Calculated properties

DFT-r2SCAN run on amorphous InGaZnO4 (cooled at 3 K/ps), O atom (bonded to 2 In, 1 Ga and 1 Zn; 2.76 Å from the defect) at interstitial H (charge +1; as a hydroxyl; nearest metals Zn at 2.3 Å, Ga at 2.4 Å, Zn at 2.4 Å, In at 2.6 Å and Zn at 2.7 Å) (remark: not checked against measurements; a learned potential made the glass; without the cell's charged background, about 0.2 eV higher per unit of positive charge; with the core hole its sign may differ) finished: initial-state ΔBE(O 1s) vs. the O mean in the defect-free film = -0.15 eV, initial-state oxygen 1s core-electron binding energy minus that of the same atom without the defect = 0.01 eV
ωB97X-D3(BJ) run on gaseous ScI2⁺, singlet, cation of: scandium diiodide finished: zero-point vibrational energy (ZPVE) = 0.047 eV
DFT-r2SCAN run on O vacancy near the interface of SiO2 on Si-strained Si0.75Ge0.25(001), 0.9 Å into the Si0.75Ge0.25 from interface 1, total charge 0, reaction: Si-Si + H2 → Si-H + H-Si (remark: one path at one site in one model; the reactants have a lower arrangement; not checked against measurements) finished: activation energy of the forward reaction = 1.42 eV, energy difference between final and initial states, E_f − E_i = -0.62 eV
r²SCAN on r²SCAN+rVV10 geometries run on hydroxylated (0001) slab of wurtzite ZnO (bridging OH: 5.6 nm⁻²), surface Zn atom (bonded to 3 O, and to Cl of the adsorbate; 1.3 Å below the adsorbate-free surface's top heavy atom) beside reacted SiMe3Cl (split into C3H9Si (on O) and Cl (on Zn)), at a coverage of 0.92/nm² (remark: the slab has an unscreened polarization field; other products may be lower) finished: ground-state Bader charge of Zn = 1.25 e, Q_Bader of Zn (final state, incl. core-hole charge) = 1.82 e
DFT-r2SCAN run on complex of one oxygen vacancy and 2 fluorine atoms near the a-Al2O3/a-InGaZn4O7 interface, depth in a-Al2O3 = 0.1 Å, relative to interface 1 (remark: one site in one model; not checked against measurements) finished: E_bind(2 F) referenced to free atoms, positive for binding, q = 0 for both initial and final states = 11.33 eV
RPBE-D3//r²SCAN+rVV10 run on CF2 on a Si(100)-(2×1) slab whose dimer atoms each carry one F, coverage 0.85 per nm², reacted: its C on 2 Si, inserted into a surface bond, and in the surface 1 Si-Si bond opened (remark: not checked against measurements; other products may be lower) finished: reactive adsorption energy relative to the gas-phase molecule (negative = exothermic) = -2.19 eV
ωB97M-V/C-PCM//B3LYP-D4 with no outer waters run on the aqueous equilibrium [Cu(C3H4N2)(OH)] + C3H3N2⁻ ⇌ [Cu(C3H3N2)2]⁻ + H2O, ligand, in any protonation state: imidazole (remark: the same calculation in ωB97M-V/SMD missed its lab check) finished: log10 of the association constant at 25 °C = 9.4
ωB97M-V//ωB97X-D3(BJ) run on F⁻ formation from gaseous SiOF2 by electron-induced ion-pair dissociation, leaving SiOF⁺ (remark: not checked against measurements) finished: thermodynamic threshold (T = 0 K) = 12.89 eV
DFT-PBEsol run on coincidence interface of Si-terminated NiSi2(111) with Si-terminated 3C-SiC(111), lattices matched 9:13 by surface cells, in-plane rotation 13.9°, SiC lattice strained to fit by 2.9% and 2.9% (remark: not checked against measurements; an idealized interface) finished: work of separation for cleavage within the NiSi2, with its interfacial layer left attached = 2.47 J/m²
rev-vdW-DF2//r²SCAN+rVV10 run on Si2H6 on fluorinated m-HfO2(001) (7.6 bridging F/nm²), molecularly adsorbed at 0.95 per nm² (remark: not checked against measurements; one of several forms of this termination; the surface is metastable, as it has a lower form) finished: electronic adsorption energy ΔE_ads, exothermic negative = -0.50 eV
r²SCAN+rVV10 run on α-cristobalite SiO2(101) surface with 4.9 single silanol groups per nm², band of the O-H stretch of hydrogen-bonded OH bonded to Si (one mode per cell) at the reacting site after the step Hf-O-H* + HfCl4 → Hf-O-HfCl3* + HCl (earlier: HfCl4 binds at O-H and loses Cl as HCl, then H2O replaces the grafted group's Cl with OH, releasing HCl (three times)), cell covering 1.6 square nanometres (remark: not checked against measurements; the product may have lower forms) finished: out-of-plane IR intensity per cell = 110 km/mol
r²SCAN+rVV10 on rescaled rev-vdW-DF2 geometries run on Zn substituting for one Pd atom at a depth of 4.5 Å in Pd(111) (remark: the same calculation in rev-vdW-DF2 missed its lab check on pure metals) finished: substitution energy of Zn for Pd relative to bulk Zn and bulk Pd = -1.59 eV
r²SCAN-D4//ωB97X-D3(BJ) run on the gas-phase ligand exchange WCl5 + SiH(CH3)3 → WHCl4 + SiCl(CH3)3 (remark: not checked against measurements; strong spin-orbit coupling is left out) finished: 298 K activation enthalpy for the doublet channel measured from the separated-reactant asymptote = 27.8 kJ mol⁻¹
a collision-limit estimate on CCSD(T)//PBE0-D3(BJ) run on the gas-phase reaction Zr(NMe2)4(NH2Me) → Zr(NMe2)4 + MeNH2 (remark: not checked against measurements) finished: upper bound on log10(k∞/s⁻¹) at 200 °C = 12.3
DFT-r2SCAN run on a-InGaZnO (In:Ga:Zn = 1:1:4), 14 O atoms (those within 4 Å of the defect) at an O vacancy holding two H (charge 0; as two H on metals; the missing O was bonded to 1 In and 3 Zn; nearest metals Zn at 1.9 Å, Zn at 2.1 Å, Zn at 2.3 Å, In at 2.6 Å and Zn at 3.1 Å) (remark: not checked against measurements; a learned potential made the glass) finished: average defect-induced change in the initial-state O 1s binding energy of the same atoms = 0.09 eV
DFT-r2SCAN run on amorphous In-Ga-Zn oxide (In:Ga:Zn = 2:1:2), In atom (bonded to 5 O; 3.82 Å from the defect) at interstitial H (charge -1; as H on metal; nearest metals Zn at 1.8 Å, In at 1.9 Å, Zn at 2.4 Å, In at 3.3 Å and Zn at 3.4 Å) (remark: not checked against measurements; a learned potential made the glass; usually not the lowest form at this charge; without the cell's charged background, about 0.2 eV higher per unit of positive charge; with the core hole its sign may differ) finished: initial-state ΔBE(In 1s) vs. the In mean in the defect-free film = -0.04 eV, initial-state indium 1s core-electron binding energy minus that of the same atom without the defect = -0.01 eV
r²SCAN+rVV10 run on β-Si3N4(0001) with 6.0 NH2 and 6.0 NH per nm², surface N atom (bonded to H and Si, and to Hf of the adsorbate; donating an H bond to N; level with the adsorbate-free surface's top heavy atom) beside the adsorbed product of the step N-Hf(C5H5)(NMe2)2* + NH3 → N-Hf(C5H5)(NH2)(NMe2)* + HNMe2 (earlier: HfCp(NMe2)3 binds at N-H and loses NMe2 as HNMe2), coverage 0.67 per nm² (remark: the product may have lower forms) finished: bond length d(N-H) = 1.02 Å, bond length d(N-Si) = 1.71 Å, substrate–adsorbate bond distance d(N–Hf) = 2.05 Å, H-bond distance between its own H and the accepting N atom = 2.00 Å
binary-encounter-Bethe (BEB) theory on Hartree-Fock orbitals with an ωB97M-V threshold run on gaseous SiCl2(OH), name: dichloro(hydroxo)silicon (remark: not checked against measurements) finished: σ_max (total electron-impact ionization) = 10.3 Å², electron energy at the ionization cross section maximum = 74 eV
DFT-r2SCAN run on amorphous Ga2O3, O atom (bonded to 3 Ga; 3.11 Å from the defect) at an O vacancy holding one H (charge +1; as H on metal; the missing O was bonded to 3 Ga; nearest metals Ga at 1.7 Å, Ga at 2.0 Å, Ga at 2.0 Å, Ga at 2.9 Å and Ga at 3.1 Å) (remark: not checked against measurements; a learned potential made the glass; without the cell's charged background, about 0.2 eV higher per unit of positive charge; with the core hole its sign may differ) finished: initial-state ΔBE(O 1s) vs. the O mean in the defect-free film = 0.78 eV, initial-state oxygen 1s core-electron binding energy minus that of the same atom without the defect = 0.24 eV
r²SCAN+rVV10 run on polar orthorhombic (Pca21) HfO2 with Ti on 6.25% of the cation sites, (111) film, +1% biaxial strain, one Hf30Ti2O64 SQS (remark: not checked against measurements) finished: mean static k value at fixed strain = 24.4, static dielectric constant normal to the film at fixed strain = 23.0, mean electronic dielectric constant = 4.85, κ along the long axis a (static, fixed strain) = 20.9, clamped static relative permittivity along b = 26.6, static dielectric constant parallel to the polarization axis c at constant strain = 25.7
LAK on r²SCAN geometries run on a-InGaZnO (In:Ga:Zn = 2:1:1), Zn atom (bonded to 4 O; 3.51 Å from the defect) at an O vacancy holding one H (charge -1; as H on metal; the missing O was bonded to 1 In, 1 Ga and 2 Zn; nearest metals In at 1.8 Å, Zn at 2.0 Å, Zn at 2.3 Å, Ga at 2.7 Å and Ga at 3.5 Å) (remark: such values missed their lab check; a learned potential made the glass; it may ionize in a larger cell; metals trap two of the electrons, and in HSE06 such forms are almost never as stable as charge +1) finished: ⁶⁷Zn NQCC (C_Q) = 23.1 MHz
DFT-HSE06 run on H_i near the interfaces of the HfO2/SiO2/Si(001) stack, d = 0.2 Å into a-SiO2 from interface #1, Si(001) (upper face)/SiO2, CN = 2 (to Si) for q = +1, CN = 1 (to Si) for q = -1 (remark: one site in one model; a metastable level; its depth differs with its charge; this method missed its lab check; includes rebonding) finished: vertical (Franck–Condon) transition level from charge state 0 to +1, above E_V of Si = 0.20 eV, lattice relaxation energy following the vertical 0 → +1 transition = 0.59 eV, mass-weighted structural difference between the equilibrium geometries in charge states +1 and 0 = 9.7 amu^½ Å
RPBE run on Si_Ru at the Σ3 (112)[1-10] STGB in CsCl-type RuAl, 1 solute atom per 0.87 nm² (remark: not checked against measurements) finished: E_seg,min (from a substitutional site in bulk RuAl, negative if bound) = -0.83 eV
DFT (LDA) run on wurtzite AlN with 33.3% Lu on the cation sublattice, (0001) film, -3% biaxial strain, one Al32Lu16N48 SQS, single-domain (remark: the same calculation in r2SCAN+rVV10 missed its lab check) finished: d33,f along the film normal = 4.96 pm/V
harmonic transition-state theory on r²SCAN+rVV10//rev-vdW-DF2 run on the reaction Si2H6* → SiH3SiH2* + H* on Ni-terminated δ-Ni2Si(100) (axes b < a < c) (remark: the same calculation in rev-vdW-DF2 missed its lab check on barriers; it probably has a faster way to split) finished: log10 k_fwd (s⁻¹) at 200 °C = 13.0, log10 k_fwd (s⁻¹) at 300 °C = 13.1, log10 k_fwd (s⁻¹) at 400 °C = 13.1, common logarithm of the reaction probability per molecule striking the surface from the gas at 300 °C = 0.0
DFT-r2SCAN run on Ni segregant at the Σ3 (111)[1-10] STGB in bcc W, 1 solute atom per 0.70 nm² (remark: only its sign was checked against measurements) finished: Rice-Wang change in work of separation per solute atom, solute at its most stable site on either fracture surface (negative if embrittling) = 0.22 eV, segregation-induced change in ideal work of fracture per unit area, solute at its most stable site on either fracture surface = 0.05 J/m²
PBE0-D3(BJ)/SMD//B3LYP-D4 with no outer waters run on the aqueous conversion of [CuI(H2O)4]⁺ (square pyramidal, doublet) to [CuI(H2O)5]⁺ (octahedral, doublet), balanced by liquid water (remark: not checked against measurements) finished: standard-state Gibbs free energy change (25 °C) = 4.8 kJ mol⁻¹
optB88-vdW//r²SCAN+rVV10 run on bare NiAl(110) surface, reaction [C6H6N]* + HfCl4 → Cl* + [C6H6N]HfCl3 at a full inhibitor layer of aniline (bound by aniline → C6H6N* + ½ H2; 4.3 per nm²), cell footprint 0.92 nm² (remark: not checked against measurements; a lower path may exist; from a constrained structure, not a true saddle) finished: transition-state level, with the zero of energy at the separated reactants = 1.55 eV, E_TS − E_IS, with the adsorbed state as initial state (IS) = 2.05 eV
DFT-r2SCAN run on a-InGaZnO (In:Ga:Zn = 1:4:1), O atom (bonded to 3 Ga; 2.95 Å from the defect) at interstitial H (charge +1; as a hydroxyl; nearest metals Ga at 2.5 Å, Ga at 2.5 Å, Ga at 2.7 Å, Ga at 2.7 Å and Ga at 2.8 Å) (remark: not checked against measurements; a learned potential made the glass; without the cell's charged background, about 0.2 eV higher per unit of positive charge; with the core hole its sign may differ) finished: initial-state ΔBE(O 1s) vs. the O mean in the defect-free film = -0.18 eV, initial-state oxygen 1s core-electron binding energy minus that of the same atom without the defect = 0.36 eV
CCSD(T)//ωB97X-D3(BJ) run on gaseous SiMe(SiH3), name: methyl(silyl)silicon (remark: not checked against measurements) finished: ionization energy without geometry relaxation = 8.29 eV, IE_ad = 7.75 eV, vertical first electron affinity = 1.10 eV, EA_ad = 1.30 eV, vertical detachment energy of the anion = 1.40 eV
PBEsol on rescaled r²SCAN geometries run on Pd2Si in P-62m, #189, free-standing [2-1-10] NW (diameter 0.47 nm), wire stoichiometry Pd5Si3, 8 atoms in the 1D unit cell, temperature 300 K, axial current flow (remark: not checked against measurements; partly reconstructed from the ideal cut; functionals differ widely on its moments; another spin state competes) finished: ballistic conductance = 1.74 G₀, ballistic conductance per unit cross-sectional area = 0.782 ×10¹⁵ S/m², bulk-normalized ballistic conductance per area = 2.22, σ/σ_bulk (same constant τ) = 1.52
B2GP-PLYP-D3(BJ)//ωB97X-D3(BJ) run on the gas-phase dissociative ionization e⁻ + MoFCl3 → MoCl3⁺ + F + 2 e⁻ (remark: not checked against measurements) finished: thermodynamic threshold (T = 0 K) = 13.51 eV